First-principles data

Q: What does r2SCAN give for Hf2 O5 Se2 Tb2 in I4/mmm?
A: The ΔHf is -3.33 eV atom⁻¹.

Task: estimate the rev-vdW-DF2 result for Au1 Cs1 Te1 in Pmma.
Answer: ΔHf -0.70 eV atom⁻¹

Task: estimate the r2SCAN result for N4 Sc1 Zr3 in Cmmm.
Answer: ΔHf -2.02 eV atom⁻¹

Q: What does r2SCAN give for Mo2 O16 P4 Sr1 in P21/c?
A: The ΔHf is -2.43 eV atom⁻¹.